First-principles data

Pca2_1 ZrO₂ (011) slab in vacuum (8 cation layers), polar axis c, with 4 H2O taken up on each face per 38 Å² cell by r2SCAN+rVV10 (remark: not checked against measurements) → deviation of the cation interplanar spacing d_7,8 from its bulk value (planes indexed from the surface with positive polarization charge) 0.2 %
unsupported (1̄01) nanosheet comprising 8 cationic layers of m-HfO₂ (P21/c), with 3 NH3 taken up on each face per 35 Å² cell by r2SCAN+rVV10 (remark: not checked against measurements; some molecules are loosely bound and turn easily; sensitive to the arrangement of H) → percentage change from bulk in the separation of cation layers 7 and 8 (labelled from the surface whose vacuum level is higher) -2.3 %
Pca2_1 Hf₀.₅Zr₀.₅O₂ (011) slab in vacuum (8 cation layers), polar axis c, Hf and Zr in alternate planes, with 1 × (O replaced by N on the positive face and H⁺ added on the negative face) per 37 Å² cell by r2SCAN+rVV10 (remark: not checked against measurements) → deviation of the cation interplanar spacing d_7,8 from its bulk value (planes indexed from the surface with positive polarization charge) -9.5 %